{"compound": "triclinic TlGaCl₃F₃", "space_group": "P1", "method": "BLYP", "ΔE_f [eV atom⁻¹]": -1.5}
{"compound": "Na3Eu2BiS6", "space_group": "C2/m", "method": "HSE06", "ΔE_f [eV atom⁻¹]": -1.4}
{"compound": "NaTlCdTe2", "space_group": "C2/m", "method": "r²SCAN", "ΔE_f [eV atom⁻¹]": -0.7}
{"compound": "HfZrS2Te2", "space_group": "P3m1", "method": "LDA", "ΔE_f [eV atom⁻¹]": -1.3}
{"compound": "trigonal Al₃BN₂As₂", "space_group": "P3m1", "method": "MACE-MPA-0 (machine-learned potential)", "ΔE_f [eV atom⁻¹]": -0.6}
{"compound": "monoclinic RbCdIrBr₄Cl₂", "space_group": "C2", "method": "HSE06", "ΔE_f [eV atom⁻¹]": -1.1}
{"compound": "rhombohedral Rb₂LuGaCl₆", "space_group": "R3̄", "method": "PBEsol", "ΔE_f [eV atom⁻¹]": -1.9}
{"compound": "triclinic CsTlCuAgBr₃Cl", "space_group": "P1", "method": "HSE06", "ΔE_f [eV atom⁻¹]": -1.0}
{"compound": "triclinic KSnSeS₂", "space_group": "P1", "method": "r²SCAN", "ΔE_f [eV atom⁻¹]": -0.8}
{"compound": "CaHfF6", "space_group": "Fm-3m", "method": "SCAN+rVV10", "ΔE_f [eV atom⁻¹]": -4.2}
{"compound": "cubic BaCa₃Pd", "space_group": "Pm3̄m", "method": "WC", "ΔE_f [eV atom⁻¹]": -0.3}
{"compound": "Ni2In-type MnCoGe", "method": "BEEF-vdW", "ΔE_f [eV atom⁻¹]": -0.2}
{"compound": "orthorhombic CaSnO₂", "space_group": "Pmmn", "method": "HSE06", "ΔE_f [eV atom⁻¹]": -2.1}
{"compound": "hexagonal Ti₄GaAlN₂", "space_group": "P6̄m2", "method": "PBEsol", "ΔE_f [eV atom⁻¹]": -1.3}
{"compound": "tetragonal Na₂Fe₂OS₂", "space_group": "I4/mmm", "method": "HSE06", "ΔE_f [eV atom⁻¹]": -1.2}
{"compound": "orthorhombic RuMo₂Al", "space_group": "Ama2", "method": "rev-vdW-DF2", "remark": "doubtful: it includes the strain energy of another functional's geometry", "ΔE_f [eV atom⁻¹]": -0.2}
{"compound": "tetragonal Mn₂PtGe", "space_group": "P4/mmm", "method": "PBEsol", "ΔE_f [eV atom⁻¹]": -0.2}
{"compound": "VZrCN", "space_group": "P4/nmm", "method": "r²SCAN", "ΔE_f [eV atom⁻¹]": -1.2}
{"compound": "monoclinic Ag₃Au₂Sn", "space_group": "C2", "method": "MACE-MPA-0 (machine-learned potential)", "ΔE_f [eV atom⁻¹]": -0.1}
{"compound": "monoclinic Cs₂SrSn₂Se₃S", "space_group": "Cm", "method": "PET-MAD-S 1.6 (machine-learned potential)", "ΔE_f [eV atom⁻¹]": -1.3}
{"compound": "tetragonal TiPd₂In", "space_group": "P4/mmm", "method": "TM", "remark": "doubtful: it includes the strain energy of another functional's geometry", "ΔE_f [eV atom⁻¹]": -0.6}
{"compound": "tetragonal BaAgO₂", "space_group": "P4/mmm", "method": "r²SCAN", "ΔE_f [eV atom⁻¹]": -1.6}
{"compound": "tetragonal Ba₂AgCuS₄", "space_group": "P4/mmm", "method": "r²SCAN", "ΔE_f [eV atom⁻¹]": -1.3}
{"compound": "Hf2ZrTiN4", "space_group": "P4mm", "method": "PBEsol", "ΔE_f [eV atom⁻¹]": -1.9}